Crystal & Space group & Functional & Calculated minimum direct energy gap [eV] \\
\hline
CsSrBiBr6 & P-31c & DD-RSH-CAM & 6.088 \\